Calculated properties

Q: What does rev-vdW-DF2//r2SCAN+rVV10 give for the reaction O-H* + Mo(NtBu)2(NMe2)2 → O-Mo(NtBu)2(NMe2)* + HNMe2 (Mo(NtBu)2(NMe2)2 = bis(tert-butylimido)bis(dimethylamido)molybdenum) on methylated amorphous SiO2 (a model of SiOCH), with 2.8 Si-CH3 and 1.4 OH per nm² (1.45 nm² cell) (remark: r2SCAN+rVV10 missed its lab check on barriers; one patch of a glass that a learned potential made; the slab may have a lower form)?
A: The activation barrier (from the adsorbed state) is 0.18 eV and the transition-state energy (relative to the separated reactants) is -0.78 eV.

Q: What does r2SCAN ΔSCF on r2SCAN+rVV10 geometries give for a Cl atom (bonded to Zr, and to Ru of the surface; one of 4 alike) of intact adsorbed ZrCl4 on clean RuAl(110) surface (coverage 1.00 per nm²) (remark: its lab check passed, but had no case like this)?
A: The core-level Cl 2p3/2 binding energy (from the Fermi level, calibrated to one measured line) is 198.50 eV.